intermetallic IrCu3 [Pmm2]; DFT-PBEsol (remark: doubtful); mean Fermi velocity 3.677 10⁵ m/s
Ti3Pd2Zn [P4mm]; DFT-r2SCAN; density of states within about 0.2 eV of the Fermi level 0.658 states/eV per atom; spin polarisation near the Fermi level 4.50 %; largest spin moment on one atom 0.759 μB; Drude plasma energy (mean over directions) 3.420 eV; Drude plasma energy (in the basal plane) 3.699 eV; Drude plasma energy (along c) 2.779 eV